{"formula": "the reaction COOH* → COH* + O* on Pt(111)", "xc": "rev-vdW-DF2", "O–C distance in the transition state, breaking bond [angstrom]": 1.94, "rigid-slab imaginary frequency at the first-order saddle point, given as a positive number [cm^-1]": 475, "net Bader charge of the adsorbate at the transition state [e]": -0.51, "ΔE_ZPE‡ for the forward reaction [eV]": -0.09}
{"formula": "the gas-phase dissociative ionization e⁻ + SiMe3(OtBu) → SiMe2(OtBu) + CH3⁺ + 2 e⁻", "xc": "PBE0-D3(BJ)//ωB97X-D3(BJ)", "remark": "not checked against measurements", "thermochemical threshold at 0 K [eV]": 13.78}
{"formula": "clean (110) facet of W", "case": "reaction IiPr → C9H15N2* + H* (by C-H scission; IiPr = 1,3-diisopropylimidazol-2-ylidene), supercell area 1.13 nm², p_gas = 10 Pa", "xc": "transition-state theory on r2SCAN+rVV10", "remark": "this method missed its lab check on sticking probabilities", "k_B T² d ln k/dT for the reaction from the adsorbed state at 250 °C [eV]": 0.40, "log10(A / s⁻¹) for the reaction from the adsorbed state at 250 °C": 12.6, "log10 of the first-order rate constant for reaction of the adsorbed species, in s⁻¹, at 250 °C": 8.8, "log10 of the rate constant of the reverse reaction in s⁻¹ at 250 °C": 3.8, "base-10 logarithm of the reactive sticking coefficient, 250 °C": 0.0}
{"formula": "gas-phase dissociative ionization e⁻ + nPrNH2 → nPr + NH2⁺ + 2 e⁻", "case": "parent molecule: propylamine", "xc": "ωB97M-V//ωB97X-D3(BJ)", "thermochemical threshold at 0 K [eV]": 14.71}
{"formula": "Ru(0001) with a quarter monolayer of atomic oxygen adsorbed at hcp hollows in a (2×2) arrangement", "case": "Ga atom (in ClGa; bonded to Cl, and to 3 Ru of the surface) of reacted GaCl3 (split into ClGa (on Ru) and 2 × Cl (on Ru)), surface coverage 0.99 nm⁻²", "xc": "r2SCAN+rVV10", "remark": "other products may be lower", "internuclear distance of the gallium-chlorine bond [angstrom]": 2.11, "d_min(Ga_ads–Ru_surf) [angstrom]": 2.38, "longest Ga–Ru(surf) bond length [angstrom]": 2.75, "height above the topmost non-hydrogen atom of the adsorbate-free surface [angstrom]": 0.9}
{"formula": "gas-phase reaction GaF3 → GaF2 + F", "xc": "a collision-limit estimate on r2SCAN-D4//PBE0-D3(BJ)", "remark": "not checked against measurements", "upper bound on log10(k∞/s⁻¹) at 200 °C": -36.6, "upper bound on log10(k∞/s⁻¹) at 300 °C": -27.2, "upper bound on log10(k∞/s⁻¹) at 400 °C": -20.6}
{"formula": "Nb2InC MAX phase", "sg": "P63/mmc", "case": "r2SCAN structure", "xc": "HSE", "average carrier speed at the Fermi level [×10⁵ m/s]": 6.31}
{"formula": "sapphire (Al2O3)", "case": "Sb on the Al site, total spin moment of 0 μB in the +2 charge state and 1 μB in the +1 charge state", "xc": "HISS + one-dimensional multiphonon theory with HSE06 coupling", "remark": "one charge is never the lowest (negative U); from an extrapolated curve; other routes probably dominate; such values missed their lab check badly, and real capture can be far faster", "σ_n(T = 300 K) for direct multiphonon capture of an electron at a defect of charge +2 [cm²]": 5.9e-17}
{"formula": "an isolated pair of neutral Cu and Ta atoms", "case": "lowest electronic state found, classical scattering by the repulsive part of the potential, by centre-of-mass energy", "xc": "scalar-relativistic PBE0", "remark": "not checked against measurements", "momentum-transfer cross section at 100 eV [Å²]": 4.12, "momentum-transfer cross section at 300 eV [Å²]": 2.69, "momentum-transfer cross section at 1000 eV [Å²]": 1.57, "momentum-transfer cross section at 3000 eV [Å²]": 0.888}
{"formula": "fluorite-type CoSi2", "xc": "rev-vdW-DF2", "remark": "not checked against measurements", "Gibbs free energy of formation at 200 °C (harmonic approximation) [eV/atom]": -0.439, "Gibbs free energy of formation at 300 °C (harmonic approximation) [eV/atom]": -0.438, "Gibbs free energy of formation at 400 °C (harmonic approximation) [eV/atom]": -0.437}
{"formula": "amorphous InGaZnO4 with a low mass density of 5.53 g cm⁻³", "case": "H atom (neighbours Zn at 1.61 Å (which has 3 O), Zn at 1.71 Å (4 O); nearest O at 2.34 and 2.73 Å) at interstitial H (charge -1; as H on metal; nearest metals Zn at 1.6 Å, Zn at 1.7 Å, Zn at 2.9 Å, Zn at 3.1 Å and In at 3.3 Å)", "xc": "HSE06 on r2SCAN geometries", "remark": "such values missed their lab check, which had only other elements; a learned potential made the glass; usually not the lowest form at this charge", "C_Q (e²qQ/h) of ²H [MHz]": 0.066, "electric field gradient asymmetry parameter": 0.56}
{"formula": "hydrogen interstitial (H_i) in a-In-Ga-Zn-O with In:Ga:Zn = 4:2:3", "case": "in charge state +1, bonded as H–O(In)2(Zn) with O–In 2.08, 2.18 Å and O–Zn 2.27 Å, next O 1.5 Å from H", "xc": "r²SCAN", "remark": "a learned potential made the glass; this method's wavenumbers just missed their lab check", "harmonic O–H bond-stretching wavenumber [cm^-1]": 2817, "O–H bond length [angstrom]": 1.010, "Bader charge of H [e]": 0.64}
{"formula": "wurtzite AlN", "case": "complex formed by a N vacancy defect and As on the N site, most stable configuration on the diffusion path", "xc": "r²SCAN", "remark": "a rival form or path lies close; not checked against measurements", "algebraically smallest eigenvalue of P_ij, the elastic dipole tensor, in the +1 charge state with E_F at the valence-band edge (positive if the crystal expands) [eV]": 18.7, "second-largest principal value of the elastic dipole tensor P_ij at q = +1 with the Fermi level at the valence band edge (positive sign for expansion) [eV]": 19.3, "P_max(q = +1, E_F = E_VBM), largest eigenvalue of the elastic dipole tensor (positive = expansion) [eV]": 24.9}
{"formula": "dissociation of gaseous Ga(SiH3)2 into Ga(SiH3) and SiH3", "xc": "ωB97M-V//ωB97X-D3(BJ)", "remark": "not checked against measurements", "bond strength (BDE, 0 K) [eV]": 1.43}
{"formula": "gas-phase ion-pair dissociation e⁻ + HfOCl → HfCl⁺ + O⁻ + e⁻", "xc": "ωB97M-V//ωB97X-D3(BJ)", "remark": "not checked against measurements; spin-contaminated", "thermochemical threshold at 0 K [eV]": 12.82}
{"formula": "surface reaction Al(N(CH3)2)2(ads) + TaBr5(ads) → Al(N(CH3)2)2Br(ads) + TaBr4(ads) on Al-terminated Al3Ta(110)", "xc": "optB88-vdW//rev-vdW-DF2", "remark": "the same calculation in rev-vdW-DF2 missed its lab check; only an estimate, as no saddle converged; further bonds break past the saddle", "activation energy E_a (reference: reactants adsorbed separately) [eV]": 0.03}
{"formula": "adsorbate-free Si(100) with tilted dimers in a p(2×2) arrangement", "case": "band of the symmetric C-H stretch of CH3 bonded to N (the higher in wavenumber of 2 such; one mode per cell) at the reacting site after the step Hf(NEtMe)4 → Hf(NEtMe)3* + NEtMe*, slab model with a cell area of 1.2 nm²", "xc": "r2SCAN+rVV10", "remark": "the product may have lower forms", "average length of the stretching bonds [angstrom]": 1.096, "k_∥ (Cartesian, interatomic, along the bond) [eV/Å²]": 29.1}
{"formula": "Sb_4 on α-cristobalite SiO2(101) with 4.9 F/nm²", "case": "most favorable lying-down configuration", "xc": "r2SCAN+rVV10", "remark": "the flat form isn't level", "shortest intracluster Sb–Sb distance [angstrom]": 2.77, "distance to the nearest surface F atom [angstrom]": 3.46, "overall charge state of the cluster from Bader charge analysis [e]": 0.10, "net Hirshfeld spin moment of the cluster [Bohr magnetons]": 0.0, "binding energy of the cluster to the surface, relative to the free cluster in the same frozen geometry (positive if bound) [eV]": 0.46}
{"formula": "ZrO2 (polar orthorhombic, Pca2_1) co-doped with La on 6.25% and Ga on 6.25% of cation sites, with charge-compensating vacancies on 3.12% of the O sublattice", "case": "zero stress, single Zr28La2Ga2O62 SQS, homogeneous polarization switching via the tetragonal phase", "xc": "r2SCAN+rVV10", "remark": "not checked against measurements; the polar phase is strongly distorted; the tetragonal structure is distorted; the reversed state isn't stable", "barrier to the t-phase [meV per formula unit]": 1.7}
{"formula": "a-HfO2 slab with 6.7 surface OH per nm²", "case": "reaction O-H* + Hf(NMe2)4 → O-Hf(NMe2)3* + HNMe2 (Hf(NMe2)4 = tetrakis(dimethylamido)hafnium) at a full inhibitor layer of hexamethyldisilazane (bound by SiMe3(NHSiMe3) + H* → SiC3H9* + SiC3H11N; 2.5 per nm²), less one molecule per cell,, supercell area 1.19 nm², p_gas = 10 Pa", "xc": "transition-state theory on optB88-vdW//r2SCAN+rVV10", "remark": "not checked against measurements; from a constrained structure, not a true saddle; one patch of a glass that a learned potential made; the separated products may be too high; the top may be a constrained point on the way into the layer; with estimated vibrations", "log10(r_net / s⁻¹) per site at 150 °C, competing reactions neglected": 4.1, "log10(r_net / s⁻¹) per site at 250 °C, competing reactions neglected": 4.0, "log10(r_net / s⁻¹) per site at 350 °C, competing reactions neglected": 2.9}
{"formula": "HF2⁻ pathway for Si–O cleavage of the SiO_xN_y model cluster Si(NHSiH3)2(OH)-OSiH3 in water", "case": "3 additional explicit water molecules, 1 M etchant, associative mechanism", "xc": "ωB97M-V/SMD//B3LYP-D4", "remark": "this method missed its lab check; the change with temperature is unreliable", "Gibbs free energy barrier at 80 °C (largest rise from the reactants or any preceding minimum) [kJ mol⁻¹]": 57.7, "log10 of the per-bond transition state theory rate in s⁻¹ at 80 °C in 1 M etchant": 4.3}
{"formula": "YAl3N4", "sg": "Cm", "case": "B on N's site, an ordered alloy, on the 2a site with 2 Al + 2 Y neighbours at a mean 1.99 Å", "xc": "HSE", "remark": "an unsure finite-size correction; the host's gap may be too narrow", "transition level ε(4+/5+) measured from the VBM [eV]": 0.59, "transition level ε(4+/5+) measured down from the CBM [eV]": 3.15}
{"formula": "Cu(cyclo[CH2CH2CHCHCH2CHCHCH])(hfac) adsorbed on Cu(111)", "case": "hfac: hexafluoroacetylacetonate", "xc": "rev-vdW-DF2", "remark": "some starts fell apart, so it may be short-lived", "d_max(C-F) within the adsorbate [angstrom]": 1.36}
{"formula": "Si0.5Ge0.5(100)-(2×1), with one Cl on each dimer atom", "case": "etch step (*Ge)(*Si)(*SiCl)GeCl + HCl(g) → (*Ge)(*Si)GeCl2 + *SiHCl (HCl breaking the Ge-Si dimer bond), at the Ge that starts bonded to Cl at 2.16, Si at 2.41, Si at 2.47 and Ge at 2.44 Å, whose 2.47 Å bond breaks, 1.22 nm² cell", "xc": "r2SCAN+rVV10", "remark": "not checked against measurements; one random arrangement of the alloy", "ΔE_ads prior to reaction (< 0 when bound) [eV]": -0.17, "product energy minus the sum of the isolated reactant energies [eV]": 0.08}
{"formula": "initial intermediate in aqueous-phase Ga–As bond breaking by H3PO4 in the Ga(OH)2(H2O)–AsH2 cluster model of GaAs", "case": "6 further explicit waters, etchant at 1 mol/L, a path on which the metal first binds the new group; at this point: with the bond whole and a new group other than water on the metal", "xc": "ωB97M-V/SMD//B3LYP-D4", "Ga-As Wiberg bond order (bond to the leaving group)": 0.99, "intrinsic atomic orbital (IAO) charge on the Ga center [e]": 1.06, "leaving-arsenic IAO charge [e]": -0.10}
{"formula": "aqueous conversion of [VO(C2O4)(OH)(H2O)2] (distorted octahedral, singlet, ligand bound by 2 carboxyl O) to [VO2(C2HO4)(H2O)2] (octahedral, singlet, ligand bound by 2 carboxyl O, protonated at carboxyl O)", "case": "balanced by liquid water; ligand, in any protonation state: oxalate", "xc": "r2SCAN-D4/SMD//B3LYP-D4 with no outer waters", "remark": "not checked against measurements", "standard Gibbs free energy change at 25 °C [kJ mol⁻¹]": 22.3}
{"formula": "CH3C(CH2)(CH3)N* → CH3C(CH2)CH3* + N* on the Mo/Si-terminated (110) surface of tetragonal MoSi2", "xc": "rev-vdW-DF2", "C–N distance in the transition state, breaking bond [angstrom]": 2.06, "rigid-slab imaginary frequency at the first-order saddle point, given as a positive number [cm^-1]": 315, "net Bader charge of the adsorbate at the transition state [e]": -1.87, "ΔE_ZPE‡ for the forward reaction [eV]": -0.05}
{"formula": "Gd in place of Hf at the head-to-tail 90° domain wall on (011) in polar orthorhombic (Pca21) HfO2", "case": "a twin that exchanges b and c, by the operation (a,c,b), charge -1, defect at (0.5, 0.5, 0) of the non-polar parent's cell, one defect per 74 Å² of wall, wall moving with oxygen staying in its cation tetrahedron", "xc": "r2SCAN+rVV10", "remark": "not checked against measurements", "domain-wall motion barrier without the defect, for the same wall area [eV]": 0.069}
{"formula": "the second transition state in the aqueous cleavage of the Ga-N bond of [Ga(OH)3-NH2]⁻ (a cluster model of GaN in an alkali) by HF with H3O⁺", "case": "3 further explicit waters, etchant at 1 mol/L, its parts already together, a path on which the metal first binds the new group; at this point: Ga-N breaks", "xc": "ωB97M-V/SMD//B3LYP-D4", "Ga-N Wiberg bond order (bond to the leaving group)": 0.11, "intrinsic atomic orbital (IAO) charge on the Ga center [e]": 1.40, "leaving-nitrogen IAO charge [e]": -0.83}
{"formula": "AlHf3N", "sg": "Cmcm, orthorhombic", "case": "r2SCAN-optimized geometry with lattice parameters a < c < b", "xc": "HSE", "a-axis ρ₀λ figure of merit in the constant-mean-free-path approximation [×10⁻¹⁶ Ω m²]": 8.19, "ρ₀λ product along b (constant mean free path approximation) [×10⁻¹⁶ Ω m²]": 61.2, "ρλ along the c axis at constant λ [×10⁻¹⁶ Ω m²]": 19.0, "resistivity-mean free path product ρλ in the constant-λ approximation (from the orientationally averaged conductivity) [×10⁻¹⁶ Ω m²]": 15.7}
{"formula": "oxygen interstitial (O_i) in a-In-Ga-Zn-O with In:Ga:Zn = 2:1:3", "case": "at a site where it rests at charge 0 as a peroxide ion, with O bonded to In at 2.16 Å, In at 2.25 Å, In at 2.29 Å, and O bonded to Zn at 2.07 Å, Zn at 2.10 Å", "xc": "DD-PBE0", "remark": "a learned potential made the glass; not checked against measurements, and a related check on crystals missed; one site in one model; includes a lasting rearrangement of the glass", "transition level ε(2-/0) measured down from the CBM [eV]": 1.11, "transition level ε(2-/0) measured from the VBM [eV]": 1.90}
{"formula": "Si40O40N18C10H14 model of amorphous SiOCN with 11 at.% hydrogen", "case": "reaction Si-C + HF → Si-F + H-C of one molecule with one Si-C bond, at one 1.98 Å Si–C linkage selected for a low-energy final state, target Si bonded to 3 O and 1 C, leaving C to 2 H and 2 Si, with Si–C–X angles of 101°, 102° and 140°", "xc": "r2SCAN on r2SCAN+rVV10 geometries", "remark": "not checked against measurements; the glass is a bond-switching model", "energy of the unreacted molecule adjacent to the bond vs. the isolated molecule and guest-free glass [eV]": -0.40}